First-principles data

At the r²SCAN level, an interstitial N2 molecule in amorphous In-Ga-Zn oxide (In:Ga:Zn = 2:1:3) (remark: a learned potential made the glass; not checked against measurements; a lower hop is often missed; one hop doesn't show how mobile it is) shows a spread (1σ) over sites adjacent to voids in the lowest barrier for an elementary N2 diffusion step at charge 0 of 0.54 eV. According to HISS, a single N2 molecule in an interstitial position in amorphous 1:2 Ga-Zn oxide (remark: a learned potential made the glass; not checked against measurements; a lower hop is often missed; one hop doesn't show how mobile it is) has a spread (1σ) over sites adjacent to voids in the lowest barrier for an elementary N2 diffusion step at charge 0 of 0.48 eV. According to DD-PBE0, a single O2 molecule in an interstitial position in amorphous 2:1 Ga-Zn oxide (remark: a learned potential made the glass; not checked against measurements; it may sooner change its charge at most sites; a lower hop is often missed; one hop doesn't show how mobile it is) has a spread (1σ) over sites adjacent to voids in the lowest barrier for an elementary O2 diffusion step at charge 0 of 1.08 eV. According to HSE06, O2 as a molecular interstitial in an amorphous Ga2O3 matrix (remark: a learned potential made the glass; not checked against measurements; only 4 of 8 sites gave a value; it may sooner change its charge at most sites; a lower hop is often missed; one hop doesn't show how mobile it is; the sites that gave a value needn't be typical) has a spread (1σ) over sites adjacent to voids in the lowest barrier for an elementary O2 diffusion step at charge 0 of 0.79 eV.